DFT results

FeB-type HfSi [Pnma] by r2SCAN-L → ΔH_f -0.75 eV per atom; vs lab value: formation enthalpy = -142 kJ/mol (298 K)
rubidium cesium scandium sulfide RbCsSc₂S₄ [P6̄m2] by RPA@r2SCAN → ΔH_f -2.07 eV per atom
PtCu4 [I4/m] by HSE06 hybrid DFT → ΔH_f -0.13 eV per atom
strontium lead oxide Sr₃PbO₄ [I4mm] by DFT-LDA → ΔH_f -2.59 eV per atom
AuAg4 [Immm] by MACE-MPA-0 (machine-learned potential) → ΔH_f -0.03 eV per atom
CuAu₂PdIn intermetallic [P3m1] by BEEF-vdW (remark: doubtful: this method may have relaxed the cell to another structure than the given one) → ΔH_f -0.06 eV per atom
SrCdSSe [R3m] by TM → ΔH_f -1.35 eV per atom
LaBiTiAlO₆ [R3] by r2SCAN meta-GGA → ΔH_f -2.88 eV per atom
Ta2W2CN3 [P3m1] by r2SCAN meta-GGA → ΔH_f -0.71 eV per atom
lead hafnium zirconium oxide Pb₂HfZrO₆ [Imm2] by r2SCAN meta-GGA → ΔH_f -2.69 eV per atom
MgPbSeS [P1] by PET-MAD-S 1.6 (machine-learned potential) → ΔH_f -1.07 eV per atom
ordered Cd₀.₂Zn₀.₈S [R3m] by DFT (PBEsol) → ΔH_f -0.77 eV per atom
ordered Ta₀.₅Nb₀.₅Mn [P4/mmm] by vdW-DF → ΔH_f -0.20 eV per atom
magnesium cadmium zinc telluride Mg₂CdZn₃Te₆ [P3m1] by DFT-LDA → ΔH_f -0.43 eV per atom
Si3C2Ge [I-4m2] by DFT (PBEsol) → ΔH_f 0.15 eV per atom
Y₄PNS₂ [P2/m] by LAK → ΔH_f -2.00 eV per atom
ordered Mg₀.₇₅Hg₀.₂₅O [Pmm2] by DFT (PBEsol) → ΔH_f -1.99 eV per atom
WPtRu intermetallic [P4/nmm] by LAK (remark: doubtful: it includes the strain energy of another functional's geometry) → ΔH_f -0.04 eV per atom
silver telluride Ag₃Te₂ [P3̄m1] by PET-OMAD-S (machine-learned potential) → ΔH_f 0.03 eV per atom
ordered K₀.₅Li₂.₅Bi [P3m1] by DFT (PBEsol) → ΔH_f -0.49 eV per atom
Sr₂Sc₂Si₂PN₅ [P1] by r2SCAN+SOC → ΔH_f -1.39 eV per atom
Ti2Ni2Si [Immm] by vdW-DF2 (remark: doubtful: it includes the strain energy of another functional's geometry) → ΔH_f -0.38 eV per atom
Cd₂Pb₂PSb₃ [C2] by LAK (remark: doubtful: it includes the strain energy of another functional's geometry) → ΔH_f -0.02 eV per atom
Ti₃In intermetallic [Pmmn] by DFT (PBEsol) → ΔH_f -0.17 eV per atom
Ta₂V₂GeSi [P4mm] by AM05 → ΔH_f -0.54 eV per atom
ordered In₀.₇₅Al₀.₂₅N [R3m] by r2SCAN+rVV10 (remark: doubtful: it includes the strain energy of another functional's geometry) → ΔH_f -0.46 eV per atom
SrMgIn₂ intermetallic [Fm3̄m] by HSE06 hybrid DFT → ΔH_f -0.32 eV per atom
Cu₂Ga₂STe₃ [C2] by DFT-LDA (remark: doubtful: it includes the strain energy of another functional's geometry) → ΔH_f -0.31 eV per atom
AuAg₂Sn intermetallic [I4̄m2] by HSE06 hybrid DFT (remark: doubtful: it includes the strain energy of another functional's geometry) → ΔH_f -0.05 eV per atom
Ba3GeS4O [R3m] by HSE06 hybrid DFT (remark: doubtful: it includes the strain energy of another functional's geometry) → ΔH_f -1.87 eV per atom
MnGaAl2 [I4/mmm] by r2SCAN meta-GGA → ΔH_f -0.17 eV per atom
MgZnCdHgSe₄ [I4̄] by rev-vdW-DF2 → ΔH_f -0.64 eV per atom